Simulation summary

r2SCAN gives Ta on the Ca site (Ta_Ca) (16-fold site) in Ca3Pt2Ga9 (space group C2/m) (1 of 6 replaced) a D(E) averaged from about 0.4 eV below to about 0.4 eV above E_F of 0.286 states/eV per atom.

OFR2 predicts that O on the C site (O_C) (next to 1 Al) in Y3AlC3 (space group Pmma) (1 of 12 replaced) (remark: doubtful: it includes the strain energy of another functional's geometry) has a substitution energy of -4.31 eV.

r2SCAN gives NbIrCo (space group Cmcm) an a of 4.231 angstrom, a b lattice parameter of 7.329 angstrom, a c-axis lattice parameter of 5.345 angstrom, a density ρ of 13.79 g/cc, an average nearest-neighbor distance of 2.519 angstrom and a mean nearest-neighbour (NN) distance of niobium for a coordination number of 11 of 2.671 angstrom.

N12-SX gives the (1 0 0) face of GeS2 (germanium disulphide) (space group Fdd2) (9.2 Å thick film) an EA of 3.59 eV.

MACE-MPA-0 (machine-learned potential) predicts that Ba2Se3 (space group Cmc21) has an enthalpy of formation of -1.59 eV/atom.

BEEF-vdW gives a (110)-cut slab of SrLa4Ag5 (thickness ~8 Å, Zn replacing the outermost Ag atoms) a D(E) averaged from about 0.2 eV below to about 0.2 eV above E_F of 1.285 states/eV per atom.

r²SCAN+rVV10 predicts that Na on the Mg site (Na_Mg) (site 1 of 2) in Mg2SiO4 (dimagnesium silicate) (space group P-3m1) (1 of 12 replaced) has a net spin magnetisation per cell of 1 Bohr magnetons and a largest on-site spin moment of 0.062 Bohr magnetons.

HSE06 predicts that Ba3Sb2O (space group Pbam) has a calculated largest spacing between adjacent energy levels near the Fermi level of 0.918 eV and a calculated energy separation between the highest filled and lowest empty states of 0.918 eV.

BLYP predicts that SrLaCu2Sb2 (space group P-3m1) has a D(E) averaged from about 0.4 eV below to about 0.4 eV above E_F of 0.377 states/eV per atom.

r²SCAN+rVV10 predicts that a freestanding sheet of PtTeCl2 (space group P-1) (layer count 2) has an EA of 5.55 eV.

rVV10 predicts that NbMoS2Se2 (space group C2/m) has an enthalpy of formation of -0.88 eV/atom.

PBEsol predicts that Ge substituting for Al (12-fold site) in TiPtAl5 (space group P4/mmm) (1 in 20) has a substitution energy of 0.49 eV.

LDA predicts that the (110) surface of Ca2AuN (space group Cmcm) (3.4 Å film) has an IP of 2.96 eV.

PET-MAD-S 1.6 (machine-learned potential) predicts that the (1 0 0) face of TiRh2 (space group Pnma) (10.5 Å thick film) has a surface energy per unit area of 2.64 J/m^2.

r2SCAN gives the (0 0 1) face of Zr5S2 (space group C2/c) (9.6 Å thick film) a surface energy per unit area of 1.69 J/m^2.

N12 predicts that the (1 0 0) face of V2WSi2 (space group P4/mbm) (16.1 Å thick film) (remark: doubtful: it includes the strain energy of another functional's geometry) has a surface energy per unit area of 2.87 J/m^2.

LDA gives Ba4AsBr5 (space group Immm) (remark: doubtful: it includes the strain energy of another functional's geometry) an enthalpy of formation of -2.29 eV/atom.

HISS predicts that the (10-11) face of Na2ThAs2 (space group P-3m1) (13.7 Å thick film) has a calculated min. direct gap of 0.727 eV.

PET-OMat-S (machine-learned potential) gives Ba3SrMg4Ag4 (space group Amm2) a polycrystalline transverse sound velocity of 1.283 km s⁻¹ and a Θ_D (elastic) of 136.9 K.

PBEsol gives Ga substituting for In (6-fold site) in Ni2Ag2In5Bi (space group P3m1) (1 in 15) a substitution energy of -0.22 eV.

r2SCAN gives Nb4W2Co8CuAg (space group Fmmm) a mean atomic volume of 13.1 Å3/atom.

AM05 predicts that a neutral N interstitial (N_i) in MgHf3Pd4 (space group P4/mmm) (simulation box of 32 atoms) has a D(E) averaged from about 0.4 eV below to about 0.4 eV above E_F of 0.757 states/eV per atom.

PBEsol predicts that a neutral vacancy on the Pd sublattice (V_Pd) (site 1 of 3) in Fe3Pd5 (space group Cmmm) (32-atom host supercell, Fe-rich regime) has a ΔE_f of 1.74 eV.

LDA predicts that ZnVO3 (space group Cmcm) has a magnetic moment per atom of 0.20 Bohr magnetons per atom.

MACE-MPA-0 (machine-learned potential) gives Mn on the Mo site (Mn_Mo) (site 1 of 2) in Ta4NbMo2C7 (space group Cm) (1 of 6 replaced) a substitution energy of 0.67 eV.

r2SCAN predicts that Fe8In (space group C2/m) has a D(E) averaged from about 0.4 eV below to about 0.4 eV above E_F of 0.691 states/eV per atom, a spin polarisation in the vicinity of the Fermi level of -53.81 % and a largest on-site spin moment of 2.880 Bohr magnetons.

HSEsol predicts that RuCo4Al5 (space group P4/mmm) has a calculated energy gap of 0.00 eV.

LDA+SOC gives VMnCoSi (space group F-43m) a D(E) averaged from about 0.2 eV below to about 0.2 eV above E_F of 1.052 states/eV per atom, a largest on-site spin moment of 0.513 Bohr magnetons and a largest single-atom μ_orb (magnitude) of 0.008 Bohr magnetons.

PBEsol predicts that H substituting for O (next to 2 Sc and 1 Ta) in wolframite-type ScTaO4 (space group P2/c) (1 in 16) has a substitution energy of 5.75 eV.

HSE06 gives a (110)-cut slab of NaBa2RuO6 (thickness ~12 Å, N replacing the outermost O atoms) (remark: doubtful) a calculated energy gap of 0.64 eV.

TM predicts that the (1 1 0) face of YAuAgIn (space group F-43m) (7.3 Å thick film) (remark: doubtful: it includes the strain energy of another functional's geometry) has a surface energy per unit area of 1.31 J/m^2.

r²SCAN+SOC predicts that MgTl2SiTe4 (space group I-42m) has an electron band mass of 0.45 m0.